With r2SCAN+SOC, we obtain for InCdBiBr6 in P312 a mean electron mass of 1.01 electron masses.

Calculations on TaVNi6 in Cmmm (+3% uniaxial strain along [100], other dimensions held) with PBEsol yield a density of states within about 0.2 eV of the Fermi level of 0.572 states/eV per atom, an energy relative to the unstrained cell of 12.29 meV/atom and a uniaxial stress, positive in tension of 11.09 GPa.